Simulation summary

formula; symmetry; theory; result
SnV₄C₂S; P-6m2, #187; r2SCAN meta-GGA; "electrons per atom (filled shells, V 3d) 3.9; band centre from the Fermi level (filled shells, V 3d) -2.86 eV; electrons per atom (filled shells, Sn 5s) 1.4; band centre from the Fermi level (filled shells, Sn 5s) -7.86 eV; electrons per atom (filled shells, Sn 5p) 2.8; band centre from the Fermi level (filled shells, Sn 5p) -3.93 eV"
AlIrRhY₂; Imm2, #44; r2SCAN meta-GGA; "mean Bader charge (Y) 1.67 e; mean Bader charge (Rh) -2.06 e; mean Bader charge (Ir) -2.68 e; mean Bader charge (Al) 1.41 e"